## rutile stannic oxide (P4₂/mnm), vacancy–Ta complex (V_Sn–Ta_Sn), charge -2, spin 1/2, about C1 symmetry, nucleus: Sn with 6 O at 1.97 to 2.10 Å, 5.07 Å from the atom with the most spin
PBEsol on HSE06 geometries results
remark: the isotropic part lacks core polarization
Fermi contact term of the ¹¹⁹Sn hyperfine interaction: 47.5 MHz
anisotropic ¹¹⁹Sn hyperfine coupling constant b (A∥ = a + 2b): -0.74 MHz